DFT results

[HSE06 on r²SCAN+rVV10 geometries] non-polar orthorhombic (Pbcn) HfO2 with Ce on 12.5% of the cation sites, with the dopants filling adjacent cation planes in turn, normal to the polar phase's c axis, Hf28Ce4O64 cell at its equilibrium lattice parameters (remark: not checked against measurements): highest occupied energy level vs. that of the polar Pca2_1 polymorph, aligned on the anions = -0.30 eV, CBM relative to the polar Pca21 phase's CBM, anion-aligned = -0.10 eV
[HSE06 on r²SCAN+rVV10 geometries] ZrO2:La (6.25 cat%) in the monoclinic P21/c phase with compensating V_O on 1.56% of sites, stress-free, Zr30La2O63 SQS supercell, one configuration (remark: not checked against measurements): highest occupied energy level vs. that of the polar Pca2_1 polymorph, aligned on the anions = -0.03 eV, CBM relative to the polar Pca21 phase's CBM, anion-aligned = 0.06 eV
[HSE06 on r²SCAN+rVV10 geometries] antipolar orthorhombic (Pbca) Hf0.5Zr0.5O2 with La on 12.5% of the cation sites and compensating vacancies on 3.12% of the O sites, stress-free, one quasi-random Hf14Zr14La4O62 cell (remark: not checked against measurements): highest occupied energy level vs. that of the polar Pca2_1 polymorph, aligned on the anions = -0.06 eV, CBM relative to the polar Pca21 phase's CBM, anion-aligned = -0.06 eV
[HSE06 on r²SCAN+rVV10 geometries] ZrO2 in the tetragonal P42/nmc structure with Sc replacing 12.5% of the cations, charge-balanced by vacancies on 3.12% of the O sites, stress-free, Zr28Sc4O62 SQS supercell, one configuration (remark: not checked against measurements; the polar phase is strongly distorted): highest occupied energy level vs. that of the polar Pca2_1 polymorph, aligned on the anions = -0.12 eV, CBM relative to the polar Pca21 phase's CBM, anion-aligned = 0.27 eV
[HSE06 on r²SCAN+rVV10 geometries] monoclinic (P21/c) Hf0.5Zr0.5O2 with Pb on 6.25% of the cation sites and compensating vacancies on 3.12% of the O sites, stress-free, one quasi-random Hf15Zr15Pb2O62 cell (remark: not checked against measurements): highest occupied energy level vs. that of the polar Pca2_1 polymorph, aligned on the anions = 0.03 eV, CBM relative to the polar Pca21 phase's CBM, anion-aligned = 0.07 eV
[HSE06 on r²SCAN+rVV10 geometries] monoclinic (P21/c) Hf0.5Zr0.5O2 with La on 6.25% and Sc on 6.25% of cation sites and compensating vacancies on 3.12% of O sites, stress-free, Hf14Zr14La2Sc2O62 SQS supercell, one configuration (remark: not checked against measurements; the polar phase is strongly distorted): highest occupied energy level vs. that of the polar Pca2_1 polymorph, aligned on the anions = 0.02 eV, CBM relative to the polar Pca21 phase's CBM, anion-aligned = 0.12 eV
[HSE06 on r²SCAN+rVV10 geometries] m-HfO2 (space group P21/c) with substitutional La at 12.5% of cation sites and F at 6.25% of anion sites, stress-free, Hf28La4O60F4 SQS supercell, one configuration (remark: not checked against measurements): highest occupied energy level vs. that of the polar Pca2_1 polymorph, aligned on the anions = -0.04 eV, CBM relative to the polar Pca21 phase's CBM, anion-aligned = -0.02 eV
[HSE06 on r²SCAN+rVV10 geometries] tetragonal (P42/nmc) Hf0.5Zr0.5O2 with Y on 3.12% of the cation sites, Gd on 3.12% of the cation sites and compensating vacancies on 1.56% of the O sites, stress-free, one quasi-random Hf15Zr15YGdO63 cell (remark: not checked against measurements; 4f levels left out): highest occupied energy level vs. that of the polar Pca2_1 polymorph, aligned on the anions = -0.11 eV, CBM relative to the polar Pca21 phase's CBM, anion-aligned = 0.83 eV